Mg3CdTe4 [No. 215], La_Cd center, ordered phase of the alloy by r2SCAN+rVV10 (remark: this charge state isn't settled) -> distance from the La atom to its nearest neighbour, Te (charge 0) 3.20 Å, displacement of the La atom from the lattice site (charge 0) 0.05 Å